Computed values

GaN/In₀.₁₂₅Al₀.₃₇₅Ga₀.₅N heterostructure, strained to GaN (10−10) by HSE06 + spin-orbit coupling (remark: the electron barrier from the first layer into the second missed its lab check) => electron barrier from the first layer into the second 0.023 eV
a-(Al₂O₃)₀.₇₇₈(La₂O₃)₀.₀₇₄(SiO₂)₀.₁₄₈ by r2SCAN+U with HSE06's shift (remark: a learned potential made the glass) => calculated Tauc gap 6.024 eV, refractive index at 633 nm 1.708
Zn₅TeSe₄ (space group I-4m2) by HSE06 + spin-orbit coupling => undoped Seebeck coefficient (900 K) -728 μV/K
TlPbVBr₆ (space group P312) by r2SCAN + spin-orbit coupling => magnetic anisotropy constant -0.19 MJ/m³, magnetic anisotropy energy -0.36 meV per magnetic atom
Tl₂CdSnS₄ (space group I-42m) by r2SCAN+rVV10 => rms displacement at 298 K (Tl, c) 0.185 Å, rms displacement at 298 K (Tl, perpendicular to c) 0.206 Å, rms displacement at 298 K (Cd, c) 0.103 Å, rms displacement at 298 K (Cd, perpendicular to c) 0.193 Å, rms displacement at 298 K (Sn, c) 0.099 Å, rms displacement at 298 K (Sn, perpendicular to c) 0.129 Å
DyVO₃ (space group P2₁/c) by r2SCAN+U => electrons per atom (filled shells, Dy 5d) 1.2, band centre from the valence band top (filled shells, Dy 5d) -4.76 eV, electrons per atom (filled shells, V 3d) 3.1, band centre from the valence band top (filled shells, V 3d) -2.46 eV, electrons per atom (filled shells, O 2p) 5.0, band centre from the valence band top (filled shells, O 2p) -4.20 eV
β-Ga₂O₃ (-201)/InBi interface by r2SCAN with HSE06 band edges (remark: this method failed its lab check) => electron barrier 0.18 eV, hole barrier 4.00 eV
hafnium tungstate (space group P2₁3), substitutional Nb impurity at the Hf site (Nb(Hf)), defect formation energy minimized over growth conditions by r2SCAN with HSE06 band edges (remark: further charges may be stable) => formation energy with Fermi level at valence band top (charge +1) -2.87 eV, formation energy with Fermi level at valence band top (charge 0) 1.01 eV, formation energy with Fermi level at valence band top (charge -1) 5.63 eV, formation energy with Fermi level at valence band top (charge -2) 10.88 eV
Sr₂PtGa₃ (space group P6₃/mmc) by r²SCAN => field gradient Vzz (Pt) -4.00 ×10²¹ V/m², field gradient's asymmetry (Pt) 0.00
LiInMo₃O₈ (space group P3m1) by r2SCAN+U => electron polaron mass 8.3 m_e, hole polaron mass 9.1 m_e
AlGaSb₂ (001)/Au₃Cu interface by r²SCAN => interface energy 0.06 J/m²
Eu₂H₂IBr (space group P4mm) by r2SCAN + spin-orbit coupling => orbital moments (spins along c, I) 0.004 μB, orbital moments (spins along a, I) 0.004 μB
Pbca ZnAs (010)/R-3m Ba₃V₂O₈ (01-12) junction by r2SCAN+rVV10 with HSE06 band edges => valence offset (film less substrate) 2.78 eV, conduction offset (film less substrate) -1.65 eV
SrCa₃Si₂ (space group Pmc2₁) by r2SCAN + spin-orbit coupling (remark: The undoped crystal's own electrons and holes change the coefficient by 10 μV/K or more up to 10¹⁸ per cm³ at 600 K and up to 10¹⁹ at 900 K, and the second set's often at heavier doping and lower temperature too. Those values, of which some even have their sign reversed, hang on the gap, and on giving electrons and holes the same relaxation time. r2SCAN usually makes a gap too narrow. HSE06 gives these bands a gap of 0.81 eV) => undoped conductivity over relaxation time (a, 300 K) 1.3e-05 ×10¹⁸ per Ω m s, undoped conductivity over relaxation time (b, 300 K) 2.9e-06 ×10¹⁸ per Ω m s
V₃MnAl₂ (space group P4mm) by r2SCAN + spin-orbit coupling => orbital moments (spins along c, Mn) 0.012 μB, orbital moments (spins along a, Mn) 0.012 μB
Sr₃Pd₂Cu₂Ge₄ (space group Immm) by r²SCAN => daylight through a 10 nm film 41 %